Simulation summary

compound & space group & method & elastic Debye temperature [K] \\
\hline
monoclinic AlScIn$_{2}$N$_{4}$ & P2/m & PET-OMat-S+D3(BJ) (machine-learned potential) & 607.8 \\
tetragonal ordered Sc$_{0.5}$Al$_{0.5}$N & P4/mmm & vdW-DF2 & 906.4 \\
rhombohedral Sn$_{3}$Zn$_{2}$Mg$_{2}$GeO$_{12}$ & R3 & rigid-ion Morse (force field) & 500.9 \\
HfSiC2 & P3m1 & DFT-LDA & 417.5 \\
monoclinic KH$_{2}$P & P2$_{1}$/m & MACE-MPA-0+D3(BJ) (machine-learned potential) & 278.9 \\
zinc blende Si$_{0.5}$Ge$_{0.5}$ & F$\bar{4}$3m & SevenNet-l3i5 (machine-learned potential) & 383.1 \\
monoclinic TiV$_{2}$HfO$_{8}$ & Pm & MACE-MPA-0 (machine-learned potential) & 324.5 \\
trigonal ZrHfCN & P3m1 & GGA-PBE & 544.7 \\